{"formula": "BaRu2Sb2", "sg": "I4/mmm", "xc": "r2SCAN+rVV10", "net magnetic moment [μB/atom]": 0.00}
{"formula": "rock-salt ScAs", "sg": "Fm-3m", "xc": "DFT (PBE)", "net magnetic moment [μB/atom]": 0.00}
{"formula": "InAlF4", "sg": "C2/c", "xc": "DFT (r2SCAN)", "electronic permittivity by r2SCAN": 3.39}
{"formula": "PdTl", "sg": "Pm-3m", "case": "(110) surface", "xc": "r2SCAN+rVV10", "work function [eV]": 4.37}
{"formula": "RhIrP", "sg": "F-43m", "xc": "DFT (r2SCAN)", "density [g/cm³]": 12.84, "energy above competing phases [meV/atom]": -5, "cohesive energy [eV/atom]": 5.98, "states at Fermi level [per eV per atom]": 0.27}
{"formula": "BaSrTi2O6", "sg": "R3m", "experimental value": "Ba0.5Sr0.5TiO3 (alloy, Pm-3m): optical gap = 3.2 eV (film, spin-coated at 8000 rpm on Si, annealed at 850 C, Tauc plot from reflectance)", "xc": "hybrid DFT (HSE06)", "calculated band gap [eV]": 3.72}
{"formula": "ScMg3", "sg": "Fm-3m", "xc": "DFT (r2SCAN)", "formation energy [eV/atom]": -0.04}
{"formula": "SiO2: α-quartz with 3 C and 1 H added, and 3 Si removed, in charge state +1, structure 1b95ac", "xc": "PBEsol", "energy from the start [eV]": -0.08}
{"formula": "LiPtInGa", "sg": "F-43m", "xc": "DFT (r2SCAN)", "net magnetic moment [μB/atom]": 0.00}
{"formula": "La8Sb7", "sg": "Fm-3m", "xc": "DFT (r2SCAN)", "net magnetic moment [μB/atom]": 0.09}
{"formula": "YRu2Si2", "sg": "I4/mmm", "case": "(001) facet", "xc": "DFT (PBE)", "work function [eV]": 2.49}
{"formula": "LuIrGe2", "sg": "Immm", "case": "(001) facet", "xc": "DFT (r2SCAN)", "adsorption energy of whole CH4 in r2SCAN [eV]": -0.31}
{"formula": "Sc2Rh3Si5", "sg": "P4/mnc", "case": "interstitial H", "xc": "DFT (r2SCAN)", "binding energy of one added H atom [eV]": -0.30, "volume that one added H atom takes up [Å³]": 3.2, "change of the cell's net moment with one H atom added [μB]": 0.00}
{"formula": "Pt/Rh/Ru(0001) slab with an applied strain of −0.4%", "xc": "RPBE with the computational hydrogen electrode", "overpotential of oxygen reduction [V]": 0.535, "overpotential of hydrogen evolution [V]": 0.13}
{"formula": "SnBr2F2", "sg": "P4/mmm", "case": "(001) surface", "xc": "rev-vdW-DF2", "surface energy [J/m2]": 0.04}
{"formula": "c-In2O3", "experimental value": "density = 7.18 g/cm³ (cubic, 298 K), cohesive energy = 4.49 eV per atom", "xc": "DFT (r2SCAN)", "density [g/cm³]": 7.04, "energy above competing phases [meV/atom]": -519, "cohesive energy [eV/atom]": 4.51}
{"formula": "Si: the Si(001) surface with 1 C, 2 Ge and 1 H added, structure 880b75", "xc": "DFT (r2SCAN)", "energy from the start [eV]": -2.43}
{"formula": "Bi2CuFeO6", "sg": "R3", "xc": "r2SCAN+U", "largest atomic moment [μB]": 3.78, "magnetisation [T]": 0.29, "lead of parallel spins over the best other order [meV per magnetic atom]": 100}
{"formula": "ScTi10As12", "sg": "P31m", "case": "(11-20) facet", "xc": "DFT (r2SCAN)", "surface energy [J/m2]": 1.07}
{"formula": "CsZn2AlS4", "sg": "Ima2", "xc": "hybrid DFT (HSE06)", "calculated band gap [eV]": 4.50}
{"formula": "CeRhAs", "sg": "Pnma", "case": "(101) facet", "xc": "r2SCAN+rVV10", "surface energy [J/m2]": 1.32}
{"formula": "AlN: AlN with 1 Sc and 2 H added, and 1 Al removed, in charge state +2, structure a30952", "xc": "PBEsol", "energy from the start [eV]": 0.65}
{"formula": "RbBaPt4", "sg": "F-43m", "xc": "r2SCAN+rVV10", "net magnetic moment [μB/atom]": 0.00}
{"formula": "Mg3V2O8", "sg": "R-3m", "xc": "DFT (r2SCAN)", "volume [Å³/atom]": 10.9}
{"formula": "Ag3Te2", "sg": "P4/nmm", "case": "compare: mixture", "xc": "DFT (PBEsol)", "volume in PBEsol [Å³ per atom]": 24.28, "formation energy in PBEsol [eV per atom]": 0.025}
{"formula": "homoepitaxial Pd(100) film grown at 310 K and 0.001 ML/s", "xc": "PBE hop and exchange barriers with kinetic Monte Carlo", "atoms swapped into the seed [%]": 0.0}
{"formula": "NdIr3B2", "sg": "P6/mmm", "xc": "DFT (r2SCAN)", "remark": "4f levels left out", "calculated band gap [eV]": 0.00}
{"formula": "CaIrAl", "sg": "Pnma", "xc": "DFT (PBE)", "formation energy [eV/atom]": -0.67}
{"formula": "β-Li3N", "xc": "r2SCAN+rVV10", "net magnetic moment [μB/atom]": 0.00}
{"formula": "Pb2HgO2Cl2", "sg": "C2/m", "xc": "hybrid DFT (HSE06)", "calculated band gap [eV]": 3.19}
{"formula": "C-terminated 3C-SiC(111) surface functionalized with a 1:1:1 CN/F/P monolayer at a strain of +2%", "xc": "hybrid DFT (HSE06)", "ionisation potential [eV]": 9.83, "electron affinity [eV]": 7.73}
{"formula": "YNiIn", "sg": "P-62m", "case": "(11-21) facet", "xc": "RPBE", "adsorption energy of whole N2 in RPBE [eV]": -0.43}